{"compound": "LiCrSe2", "system": "(11-20) film, about 7 Å thick ({110} on the underlying cubic axes), with Cu for the outermost Li", "method": "r2SCAN", "largest local magnetic moment (spin contribution) [μ_B]": 3.154}
{"compound": "BaSrCrO4", "space_group": "No. 11", "method": "r2SCAN", "largest local magnetic moment (spin contribution) [μ_B]": 1.556}